DFT results

compound, space group, functional, magnetic moment per atom [μB per atom]
Ni₅Cu₃Be₄ZnAl, P4mm, r2SCAN, 0.0
La₄GaTe₃, P2/c, r²SCAN+rVV10, 0.0
MoTe2, P21/m, vdW-DF-cx, 0.0
BaPbTi₂O₆, R3m, r²SCANh, 0.0
LiTiO(AsO₄), C2/c, HSE06+D3, 0.0
SiTe₂O₈, P2/c, HSE06, 0.0
AlCrO₂(OH)₂, Pm, r²SCAN+U, 0.0
NbMo₂, I4/mmm, r2SCAN, 0.0